ZnCdGa4O8 [C2/m] by B3LYP → theoretical band gap 3.05 eV
AlGaInAs3 [Cc, monoclinic], on the lattice of InGaAlP3 by DFT-r2SCAN → theoretical band gap 1.61 eV